Calculated properties

r²SCAN gives tetragonal MnInAl2 (I4/mcm, No. 140) a largest local moment of 3.61 μB, a magnetic polarization J of 0.00 T, a magnitude of the spin polarization at the Fermi level of 0.00 % and an energy gain of the FM state over the most stable alternative spin configuration of -148 meV per magnetic atom. r²SCAN gives Zn2HfO4 (Pc) a calculated Eg^dir of 1.78 eV. PBEsol predicts that orthorhombic FeNi2Ge2As (Pnma, No. 62) has a modulus of elasticity in shear of 78 GPa and an elastic modulus (E) of 201 GPa. r2SCAN+U predicts that monoclinic Be3AlV2O8 (P21/m, No. 11) (remark: the magnetic order is undecided) has a net spin moment of 0.07 μ_B/atom. r²SCAN gives ThMn12-type YFe12 a theoretical density of 7.36 g/cm^3, a ΔE vs. competing phases of 32 meV per atom, an atomisation energy per atom of 4.60 eV atom⁻¹ and a total DOS at the Fermi energy of 0.64 per eV per atom. r²SCAN gives orthorhombic Co2Ni2PdAs (Cmcm, No. 63) a formation energy of -0.13 eV atom⁻¹. r²SCAN gives Mn2NiAs2 (P-4m2) a modulus of elasticity in shear of 45 GPa and an elastic modulus (E) of 115 GPa. r2SCAN+rVV10 gives Cu3In2Sb4 (I4/mcm) a formation energy of 0.16 eV atom⁻¹.